Calculated properties

We ran PBEsol on brittle cleavage on a (0001) plane containing an interstitial fluorine layer in hexagonal Co (space group P63/mmc, #194) (4.78 F atoms/nm² (1 per 4 primitive surface cells), charge-neutral supercell, cleaved between atomic layers 1.98 Å apart) (remark: not checked against measurements) and found that its change in relaxed work of separation per F atom (bulk-to-surface segregation energy, negative if embrittling) is -5.09 eV, its relative change in relaxed W_sep vs. the pure crystal is -76.9 % and its Griffith work of fracture after relaxation (both fracture surfaces together) is 1.172 J m-2.